Compound	System	Method	Remark	Result
InGaZnO₄ in a low-density amorphous state at 4.75 g/cm³	O atom (bonded to 1 Ga and 2 Zn at 1.82 to 1.96 Å), defect-free, quenched sample 5	HSE06 on r²SCAN geometries	such values missed their lab check; a learned potential made the glass	quadrupole coupling C_Q of ¹⁷O -5.09 MHz
In-Ga-Zn oxide (amorphous, 2:3:1 metal atomic ratio)	O atom (bonded to 2 In and 1 Ga; to 2 In and 2 Ga without the defect; 2.42 Å from the defect) at an O vacancy (charge +2; the missing O was bonded to 1 In and 2 Ga; nearest metals In at 2.2 Å, Ga at 2.2 Å, Ga at 2.3 Å, In at 3.4 Å and Zn at 3.4 Å)	r²SCAN	such values missed their lab check; a learned potential made the glass	quadrupole coupling C_Q of ¹⁷O 4.42 MHz; field-gradient asymmetry η 0.43
am-In₂O₃	O atom (bonded to 4 In; 2.89 Å from the defect) at an O vacancy holding one H (charge +1; as H on metal; the missing O was bonded to 3 In; nearest metals In at 1.9 Å, In at 2.3 Å, In at 2.4 Å, In at 3.4 Å and In at 4.0 Å)	r²SCAN	such values missed their lab check; a learned potential made the glass	quadrupole coupling C_Q of ¹⁷O 1.15 MHz; field-gradient asymmetry η 0.01
In-Ga-Zn oxide (amorphous, 4:2:3 metal atomic ratio)	O atom (bonded to 3 In; to 4 In without the defect; 2.59 Å from the defect) at interstitial H (charge -1; as a hydroxyl; nearest metals Zn at 2.4 Å, In at 2.6 Å, In at 2.6 Å, In at 3.0 Å and In at 3.0 Å)	r²SCAN	such values missed their lab check; a learned potential made the glass; it may ionize in a larger cell; metals trap two of the electrons, and in HSE06 such forms are almost never as stable as charge +1; includes a lasting rearrangement of the glass	quadrupole coupling C_Q of ¹⁷O 4.60 MHz; field-gradient asymmetry η 0.88
In-Ga-Zn oxide (amorphous, 1:1:4 metal atomic ratio)	O atom (bonded to 4 Zn; 3.17 Å from the defect) at an O vacancy holding two H (charge +2; as one H on metal and a hydroxyl; the missing O was bonded to 4 Zn; nearest metals Zn at 2.0 Å, Zn at 2.3 Å, Zn at 2.3 Å, Zn at 2.3 Å and Zn at 3.5 Å)	r²SCAN	such values missed their lab check; a learned potential made the glass	quadrupole coupling C_Q of ¹⁷O -3.11 MHz; field-gradient asymmetry η 0.34